Relaxed structures from a DFT study of the reaction Al(CH3)3(g) + NH2* → NH(Al(CH3)2)* + CH4(g) (exchange with a surface group; the two bonds swap partners) at a surface Al atom on otherwise clean AlN(10-10)

They can include metastable forms and reference structures, such as a clean host or a free molecule. Learned potentials proposed many of the starting structures, and made any amorphous part.

A slab (Al49C3H28N49), relaxed in r2SCAN+rVV10 with the first 48 atoms held:
129
Lattice="12.4152 0 0 0 9.9456 0 0 0 25" pbc="T T F"
H 0 4.48 6
H 3.104 4.48 6
H 6.208 4.48 6
H 9.311 4.48 6
H 0 9.453 6
H 3.104 9.453 6
H 6.208 9.453 6
H 9.311 9.453 6
H 0 2.213 6.542
H 3.104 2.213 6.542
H 6.208 2.213 6.542
H 9.311 2.213 6.542
H 0 7.186 6.542
H 3.104 7.186 6.542
H 6.208 7.186 6.542
H 9.311 7.186 6.542
Al 0 0 7.501
Al 3.104 0 7.501
Al 6.208 0 7.501
Al 9.311 0 7.501
N 0 1.898 7.501
N 3.104 1.898 7.501
N 6.208 1.898 7.501
N 9.311 1.898 7.501
Al 0 4.973 7.501
Al 3.104 4.973 7.501
Al 6.208 4.973 7.501
Al 9.311 4.973 7.501
N 0 6.871 7.501
N 3.104 6.871 7.501
N 6.208 6.871 7.501
N 9.311 6.871 7.501
Al 1.552 2.486 8.397
Al 4.656 2.486 8.397
Al 7.76 2.486 8.397
Al 10.863 2.486 8.397
N 1.552 4.385 8.397
N 4.656 4.385 8.397
N 7.76 4.385 8.397
N 10.863 4.385 8.397
Al 1.552 7.459 8.397
Al 4.656 7.459 8.397
Al 7.76 7.459 8.397
Al 10.863 7.459 8.397
N 1.552 9.357 8.397
N 4.656 9.357 8.397
N 7.76 9.357 8.397
N 10.863 9.357 8.397
N 1.558 1.878 10.175
N 4.645 1.879 10.179
N 7.754 1.882 10.181
N 10.873 1.88 10.183
Al 1.55 4.929 10.195
Al 4.653 4.939 10.184
Al 7.761 4.933 10.195
Al 10.866 4.932 10.199
N 1.554 6.843 10.177
N 4.658 6.848 10.176
N 7.758 6.844 10.18
N 10.861 6.845 10.176
Al 1.549 9.92 10.193
Al 4.651 9.921 10.192
Al 7.762 9.917 10.194
Al 10.867 9.917 10.197
Al 9.318 2.481 11.043
Al -0.001 7.454 11.044
Al 3.101 7.463 11.035
Al 6.209 7.461 11.035
Al 9.314 7.454 11.045
Al 0.026 2.476 11.082
Al 3.092 2.466 11.097
Al 6.188 2.472 11.056
N 0.001 4.364 11.083
N 3.121 4.36 11.081
N 6.195 4.366 11.095
N 9.307 4.367 11.096
N 0.001 9.338 11.083
N 3.104 9.343 11.083
N 6.206 9.341 11.083
N 9.31 9.338 11.087
N 0.03 1.863 12.897
N 3.082 1.881 12.903
N 6.197 1.875 12.871
N 9.315 1.854 12.877
Al 3.052 4.918 12.889
Al 6.249 4.931 12.91
N 3.123 6.816 12.868
N 6.203 6.826 12.887
N 9.307 6.825 12.886
N 12.407 6.816 12.867
Al 3.078 9.927 12.944
Al 6.213 9.922 12.938
Al 0.011 4.91 12.953
Al 9.32 4.921 12.971
Al 0.009 9.909 12.954
Al 9.317 9.902 12.958
Al 7.759 2.588 13.503
Al 10.882 2.579 13.517
Al 1.551 7.531 13.517
Al 4.65 7.61 13.481
Al 7.761 7.579 13.521
Al 10.869 7.567 13.52
Al 4.639 2.438 13.741
N 4.657 4.331 13.732
N 7.752 4.34 13.742
N 10.868 4.331 13.733
N 1.563 4.371 13.715
N 1.554 9.277 13.712
N 4.651 9.348 13.719
N 7.754 9.327 13.725
N 10.868 9.316 13.725
Al 1.556 2.567 13.8
H 4.619 4.627 14.71
H 4.574 0.816 15.432
H 0.786 0.967 15.521
N 4.537 1.839 15.537
H 0.324 2.717 15.59
C 1.112 1.974 15.8
H 5.352 2.083 16.097
H 2.764 4.876 16.083
Al 3.03 2.375 16.655
H 1.019 1.949 16.896
C 3.183 4.32 16.929
H 4.22 4.644 17.082
H 2.635 4.642 17.82
H 2.938 0.114 17.898
C 3.102 1.156 18.196
H 4.075 1.187 18.698
H 2.354 1.382 18.962

A slab (Al49C3H28N49), relaxed in r2SCAN+rVV10 with the first 48 atoms held:
129
Lattice="12.4152 0 0 0 9.9456 0 0 0 25" pbc="T T F"
H 0 4.48 6
H 3.104 4.48 6
H 6.208 4.48 6
H 9.311 4.48 6
H 0 9.453 6
H 3.104 9.453 6
H 6.208 9.453 6
H 9.311 9.453 6
H 0 2.213 6.542
H 3.104 2.213 6.542
H 6.208 2.213 6.542
H 9.311 2.213 6.542
H 0 7.186 6.542
H 3.104 7.186 6.542
H 6.208 7.186 6.542
H 9.311 7.186 6.542
Al 0 0 7.501
Al 3.104 0 7.501
Al 6.208 0 7.501
Al 9.311 0 7.501
N 0 1.898 7.501
N 3.104 1.898 7.501
N 6.208 1.898 7.501
N 9.311 1.898 7.501
Al 0 4.973 7.501
Al 3.104 4.973 7.501
Al 6.208 4.973 7.501
Al 9.311 4.973 7.501
N 0 6.871 7.501
N 3.104 6.871 7.501
N 6.208 6.871 7.501
N 9.311 6.871 7.501
Al 1.552 2.486 8.397
Al 4.656 2.486 8.397
Al 7.76 2.486 8.397
Al 10.863 2.486 8.397
N 1.552 4.385 8.397
N 4.656 4.385 8.397
N 7.76 4.385 8.397
N 10.863 4.385 8.397
Al 1.552 7.459 8.397
Al 4.656 7.459 8.397
Al 7.76 7.459 8.397
Al 10.863 7.459 8.397
N 1.552 9.357 8.397
N 4.656 9.357 8.397
N 7.76 9.357 8.397
N 10.863 9.357 8.397
N 1.557 1.882 10.181
N 4.665 1.879 10.179
N 7.753 1.878 10.176
N 10.853 1.88 10.184
Al 1.55 4.934 10.195
Al 4.658 4.939 10.183
Al 7.761 4.929 10.195
Al 10.861 4.932 10.199
N 1.554 6.845 10.18
N 4.654 6.849 10.177
N 7.757 6.843 10.177
N 10.866 6.845 10.176
Al 1.55 9.917 10.194
Al 4.66 9.921 10.192
Al 7.761 9.92 10.193
Al 10.86 9.917 10.196
Al 12.408 2.481 11.043
Al 3.103 7.461 11.035
Al 6.21 7.462 11.035
Al 9.312 7.453 11.044
Al 12.413 7.454 11.045
Al 3.123 2.472 11.057
Al 6.218 2.466 11.097
Al 9.285 2.477 11.083
N 0.005 4.367 11.096
N 3.116 4.366 11.094
N 6.191 4.36 11.08
N 9.311 4.365 11.083
N 0.001 9.339 11.087
N 3.105 9.341 11.085
N 6.207 9.342 11.083
N 9.311 9.338 11.082
N 3.113 1.875 12.872
N 6.223 1.879 12.903
N 9.281 1.863 12.9
N 12.41 1.855 12.878
Al 3.062 4.932 12.908
Al 6.261 4.917 12.888
N 0.005 6.825 12.886
N 3.109 6.827 12.887
N 6.19 6.816 12.869
N 9.319 6.815 12.868
Al 3.098 9.922 12.941
Al 6.23 9.927 12.943
Al 9.306 9.907 12.948
Al 9.301 4.908 12.953
Al 12.407 4.922 12.971
Al 12.41 9.902 12.958
Al 1.551 2.588 13.503
Al 10.843 2.581 13.52
Al 7.761 7.533 13.517
Al 1.551 7.579 13.522
Al 4.662 7.609 13.484
Al 10.858 7.565 13.52
Al 4.669 2.44 13.744
N 1.559 4.34 13.741
N 4.654 4.333 13.725
N 10.859 4.333 13.734
N 7.75 4.365 13.713
N 1.557 9.327 13.726
N 4.66 9.348 13.722
N 7.759 9.28 13.71
N 10.859 9.315 13.724
Al 7.747 2.563 13.797
H 4.694 4.631 14.702
H 8.371 1.001 15.275
H 4.758 0.86 15.487
N 4.761 1.886 15.557
C 8.084 1.926 15.8
H 8.917 2.644 15.82
H 6.552 4.997 15.953
H 3.925 2.115 16.094
Al 6.24 2.522 16.666
H 8.104 1.512 16.818
C 6.112 4.486 16.815
H 5.075 4.827 16.944
H 6.649 4.835 17.703
H 6.143 0.418 18.193
C 6.091 1.502 18.343
H 5.141 1.7 18.852
H 6.876 1.756 19.064

A slab (Al49C3H28N49), relaxed in r2SCAN+rVV10 with the first 48 atoms held:
129
Lattice="12.4152 0 0 0 9.9456 0 0 0 25" pbc="T T F"
H 0 4.48 6
H 3.104 4.48 6
H 6.208 4.48 6
H 9.311 4.48 6
H 0 9.453 6
H 3.104 9.453 6
H 6.208 9.453 6
H 9.311 9.453 6
H 0 2.213 6.542
H 3.104 2.213 6.542
H 6.208 2.213 6.542
H 9.311 2.213 6.542
H 0 7.186 6.542
H 3.104 7.186 6.542
H 6.208 7.186 6.542
H 9.311 7.186 6.542
Al 0 0 7.501
Al 3.104 0 7.501
Al 6.208 0 7.501
Al 9.311 0 7.501
N 0 1.898 7.501
N 3.104 1.898 7.501
N 6.208 1.898 7.501
N 9.311 1.898 7.501
Al 0 4.973 7.501
Al 3.104 4.973 7.501
Al 6.208 4.973 7.501
Al 9.311 4.973 7.501
N 0 6.871 7.501
N 3.104 6.871 7.501
N 6.208 6.871 7.501
N 9.311 6.871 7.501
Al 1.552 2.486 8.397
Al 4.656 2.486 8.397
Al 7.76 2.486 8.397
Al 10.863 2.486 8.397
N 1.552 4.385 8.397
N 4.656 4.385 8.397
N 7.76 4.385 8.397
N 10.863 4.385 8.397
Al 1.552 7.459 8.397
Al 4.656 7.459 8.397
Al 7.76 7.459 8.397
Al 10.863 7.459 8.397
N 1.552 9.357 8.397
N 4.656 9.357 8.397
N 7.76 9.357 8.397
N 10.863 9.357 8.397
N 1.56 1.881 10.18
N 4.647 1.878 10.176
N 7.754 1.883 10.18
N 10.87 1.88 10.182
Al 1.551 4.929 10.198
Al 4.653 4.939 10.184
Al 7.759 4.933 10.196
Al 10.864 4.933 10.199
N 1.554 6.843 10.179
N 4.657 6.848 10.176
N 7.758 6.843 10.18
N 10.861 6.847 10.177
Al 1.549 9.922 10.193
Al 4.653 9.92 10.188
Al 7.764 9.918 10.191
Al 10.867 9.917 10.197
Al 9.316 2.48 11.044
Al -0.001 7.457 11.045
Al 3.102 7.46 11.036
Al 6.209 7.457 11.035
Al 9.313 7.455 11.046
Al 0.019 2.478 11.076
Al 3.103 2.468 11.1
Al 6.186 2.473 11.058
N -0.001 4.365 11.084
N 3.123 4.362 11.087
N 6.192 4.367 11.098
N 9.305 4.367 11.095
N 0.001 9.341 11.085
N 3.105 9.341 11.076
N 6.209 9.337 11.074
N 9.311 9.34 11.087
N 0.012 1.86 12.894
N 3.095 1.884 12.905
N 6.197 1.874 12.865
N 9.314 1.855 12.88
Al 3.054 4.913 12.9
Al 6.241 4.921 12.917
N 3.126 6.815 12.876
N 6.199 6.819 12.891
N 9.304 6.825 12.885
N 12.409 6.824 12.87
Al 3.089 9.93 12.927
Al 6.221 9.923 12.919
Al 0.004 4.92 12.953
Al 9.313 4.923 12.97
Al 0.006 9.907 12.961
Al 9.318 9.902 12.959
Al 7.755 2.585 13.505
Al 10.875 2.59 13.524
Al 1.555 7.539 13.52
Al 4.653 7.617 13.483
Al 7.758 7.576 13.523
Al 10.865 7.565 13.524
Al 1.535 2.567 13.748
N 7.749 4.337 13.744
N 10.863 4.341 13.729
N 1.554 4.373 13.711
N 1.563 9.288 13.707
N 7.753 9.326 13.72
N 10.865 9.313 13.727
N 4.661 9.356 13.698
Al 4.649 2.402 13.793
N 4.652 4.31 13.761
H 4.641 4.637 14.729
H 1.91 1.045 15.172
H 5.136 0.816 15.445
N 4.796 1.773 15.6
H 2.203 2.916 15.614
C 1.763 1.932 15.804
H 5.537 2.265 16.099
H 0.792 1.99 16.285
H 3.287 8.91 16.479
Al 3.382 1.462 16.984
C 3.468 9.486 17.394
H 4.442 9.176 17.789
H 3.72 3.848 17.947
H 2.719 9.17 18.126
C 3.71 2.831 18.357
H 4.668 2.689 18.87
H 2.944 2.827 19.139

A slab (Al49C2H24N49), relaxed in r2SCAN+rVV10 with the first 48 atoms held:
124
Lattice="12.4152 0 0 0 9.9456 0 0 0 25" pbc="T T F"
H 0 4.48 6
H 3.104 4.48 6
H 6.208 4.48 6
H 9.311 4.48 6
H 0 9.453 6
H 3.104 9.453 6
H 6.208 9.453 6
H 9.311 9.453 6
H 0 2.213 6.542
H 3.104 2.213 6.542
H 6.208 2.213 6.542
H 9.311 2.213 6.542
H 0 7.186 6.542
H 3.104 7.186 6.542
H 6.208 7.186 6.542
H 9.311 7.186 6.542
Al 0 0 7.501
Al 3.104 0 7.501
Al 6.208 0 7.501
Al 9.311 0 7.501
N 0 1.898 7.501
N 3.104 1.898 7.501
N 6.208 1.898 7.501
N 9.311 1.898 7.501
Al 0 4.973 7.501
Al 3.104 4.973 7.501
Al 6.208 4.973 7.501
Al 9.311 4.973 7.501
N 0 6.871 7.501
N 3.104 6.871 7.501
N 6.208 6.871 7.501
N 9.311 6.871 7.501
Al 1.552 2.486 8.397
Al 4.656 2.486 8.397
Al 7.76 2.486 8.397
Al 10.863 2.486 8.397
N 1.552 4.385 8.397
N 4.656 4.385 8.397
N 7.76 4.385 8.397
N 10.863 4.385 8.397
Al 1.552 7.459 8.397
Al 4.656 7.459 8.397
Al 7.76 7.459 8.397
Al 10.863 7.459 8.397
N 1.552 9.357 8.397
N 4.656 9.357 8.397
N 7.76 9.357 8.397
N 10.863 9.357 8.397
N 4.641 1.879 10.145
N 7.769 1.871 10.147
N 1.564 1.885 10.203
N 10.847 1.884 10.207
Al 1.549 4.929 10.202
Al 4.649 4.946 10.18
Al 7.774 4.933 10.191
Al 10.853 4.921 10.212
N 1.557 6.848 10.188
N 4.644 6.847 10.173
N 7.769 6.84 10.174
N 10.863 6.842 10.183
Al 1.554 9.92 10.206
Al 4.656 9.927 10.177
Al 7.77 9.915 10.182
Al 10.86 9.92 10.204
Al 6.212 2.501 10.978
Al 6.213 7.428 11.018
Al 3.105 7.464 11.044
N 6.197 9.297 11.033
Al 3.136 2.474 11.092
Al 9.264 2.466 11.127
Al 12.408 2.477 11.075
N 0.004 4.364 11.102
N 3.12 4.37 11.108
N 6.194 4.391 11.063
N 9.299 4.355 11.107
Al 9.312 7.45 11.061
Al 12.41 7.454 11.052
N 0.005 9.341 11.096
N 9.31 9.34 11.093
N 3.125 9.35 11.118
N 6.194 1.844 12.647
Al 6.264 -0.001 12.803
N 3.164 1.893 12.948
N 12.414 1.859 12.923
Al 3.074 4.929 12.926
Al 6.269 4.911 12.893
N 0.004 6.819 12.889
N 3.135 6.845 12.91
N 6.193 6.821 12.872
N 9.296 6.794 12.893
Al 3.095 0.01 12.966
N 9.227 1.859 12.986
Al 9.265 4.866 12.999
Al 12.402 4.912 12.976
Al 9.301 9.916 12.979
Al 12.409 9.899 12.976
Al 10.85 7.54 13.53
Al 1.549 7.569 13.528
Al 4.686 7.62 13.498
Al 7.755 7.553 13.531
Al 1.572 2.591 13.568
Al 10.819 2.575 13.567
Al 4.828 2.438 13.748
N 4.666 4.33 13.738
N 10.854 4.332 13.743
N 1.562 4.354 13.745
N 1.568 9.317 13.726
N 7.728 9.303 13.676
N 10.857 9.292 13.728
Al 7.523 2.466 13.831
N 7.712 4.288 13.76
N 4.713 9.397 13.785
H 4.727 4.623 14.715
N 6.035 1.891 15.155
Al 5.173 0.164 15.564
H 2.98 1.611 15.94
H 5.996 2.384 16.048
H 6.02 7.68 16.084
C 3.485 0.766 16.438
C 6.143 8.679 16.545
H 2.731 9.921 16.506
H 7.221 8.864 16.558
H 3.68 1.113 17.461
H 5.814 8.557 17.582
